Calculated properties

| crystal | space group | method | resistivity times mean free path along worst axis [×10⁻¹⁶ Ω m²] |
|---|---|---|---|
| Sr2Pt2In | #71 | r2SCAN meta-GGA | 31.5 |
| Cu4AuZn8 | #139 | r2SCAN meta-GGA | 16.5 |